Within HISS, an O vacancy occupied by two H in amorphous InGaZnO<sub>4</sub> (remark: a learned potential made the glass; not checked against measurements; some of its traps are shallow in r2SCAN, and may ionise in a larger cell) is found to have a transition energy E(+2/0), standard deviation over sites of 0.23 eV and a standard deviation among sites of the charge-state transition level (+2/0), after any energetically downhill hop in either charge state of 0.26 eV.